DFT results

According to DFT (LDA), a substitutional Sb impurity at the Ni site (SbNi) in Ni2B (I4/mcm) (1 in 16) (remark: doubtful: it includes the strain energy of another functional's geometry) has a ΔE_sub of 3.1 eV.

At the hybrid DFT (HSE06) level, the (010) surface of CsZnAs (C2/m) (8.3 Å film) shows a calculated band gap of 1.5 eV.

According to DFT (r2SCAN), AgPtY2 (P4/mmm) has a ΔE_f of -0.8 eV atom⁻¹.

At the r²SCAN+rVV10 level, a neutral As vacancy (site 2 of 6) in In6AlAs6Sb (R3m) (42-atom cell, from the pure elements) (remark: doubtful: it includes the strain energy of another functional's geometry) shows an E_f of 2.9 eV.